Simulation summary

The reaction O-HfCl3* + H2O + H2O → O-HfCl2(OH)* + HCl + H2O (co-reactant's ligand exchange; following O-H* + HfCl4 → O-HfCl3* + HCl; the grafted Hf is bonded to one O and one OH of the surface) on α-cristobalite SiO2(101) terminated by 4.9 non-geminal single silanol groups per nm² (1.63 nm² cell) was studied in HSE06-D3(BJ)//r2SCAN+rVV10 (remark: r2SCAN+rVV10 missed its lab check on barriers; a lower path may exist; the saddle may be that of another motion), where its activation barrier from the adsorbed state equals 1.38 eV, its saddle-point energy relative to the separated reactants equals -0.40 eV, its E_b,rev referenced to the adsorbed products equals 0.13 eV and its E_a,overall incl. desorption (largest energy increase from any state to a later one) equals 2.07 eV.
Within rev-vdW-DF2//r2SCAN+rVV10, the reaction Cl* + H* → HCl(g) (recombinative desorption) at neighbouring atoms of two dimers in one row (Si-Cl and Si-H) on otherwise clean Si(001)-2×1 at ε∥ = +3.0% (2.51 nm² cell) (remark: r2SCAN+rVV10 missed its lab check on barriers; a bare dimer is flat rather than buckled in some state; a lower path may exist; on this stretched face a flat dimer may be lower; the saddle may be that of another motion) is found to have a forward activation energy of 2.19 eV, an E_b,rev referenced to the adsorbed products of 0.05 eV and an E_a,overall incl. desorption (largest energy increase from any state to a later one) of 2.58 eV.